First-principles data

GGA-PBE run on (111)-oriented fcc cobalt metal surface, 16.0 Å slab (remark: doubtful: it includes the strain energy of another functional's geometry) finished: γ_surf = 2.08 J m-2 [lab value: Co (Fm-3m): mean surface energy 2.282 J/m² (high temperature, near melting point)]
vdW-DF run on InAlO3 (space group R3c), (11-20) surface, 5.2 Å film (remark: doubtful: it includes the strain energy of another functional's geometry) finished: γ_surf = 1.12 J m-2
PBE+D3 run on (100)-oriented PbMgO2 surface (space group P4/nmm), 8.0 Å slab finished: γ_surf = 1.21 J m-2
GGA-PBE run on (110)-oriented Ti2HfCN2 surface (space group I4/mmm), 8.9 Å slab finished: γ_surf = 1.18 J m-2
r²SCAN+SOC run on (11-20)-oriented TaMoCN surface (space group P3m1), 5.9 Å slab (remark: doubtful: it includes the strain energy of another functional's geometry) finished: γ_surf = 2.55 J m-2
GGA-PBEsol run on (11-20)-oriented PtCuAl4 surface (space group R-3m), 8.2 Å slab finished: γ_surf = 1.50 J m-2
GGA-PBE run on (11-20)-oriented W2CSi surface (space group P-6m2), 7.4 Å slab (remark: doubtful: it includes the strain energy of another functional's geometry) finished: γ_surf = 2.60 J m-2
r²SCAN run on (100)-oriented CsCNS surface (space group Pnma), 4.0 Å slab finished: γ_surf = 0.12 J m-2
GGA-PBEsol run on vacancy-ordered double perovskite cesium hexachlorotungstate(IV), (110) slab, 7.2 Å slab finished: γ_surf = 0.11 J m-2
PET-OMat-S (machine-learned potential) run on Nb2C (niobium subcarbide) (space group P-3m1), (10-10) slab, 8.1 Å slab finished: γ_surf = 2.74 J m-2
GGA-PBE run on (110)-oriented B2 FeCo surface (space group Pm-3m), 4.0 Å slab finished: γ_surf = 2.23 J m-2
DFT-LDA run on (100)-oriented In2AlAs3 surface (space group Imm2), 4.2 Å slab (remark: doubtful: it includes the strain energy of another functional's geometry) finished: γ_surf = 0.61 J m-2
r²SCAN run on (11-20)-oriented NiAl6 surface (space group R-3m), 7.0 Å slab (remark: doubtful: it includes the strain energy of another functional's geometry) finished: γ_surf = 1.23 J m-2
GGA-PBEsol run on (11-20)-oriented ordered TaAs0.5P0.5 surface (space group P-6m2), 10.0 Å slab finished: γ_surf = 2.60 J m-2
EAM (force field) run on WCoAl (space group P3112), (0001) surface, 8.5 Å film finished: γ_surf = 1.60 J m-2
GGA-PBEsol run on (100)-oriented Ga2InPAs2 surface (space group I-4m2), 6.1 Å slab finished: γ_surf = 0.71 J m-2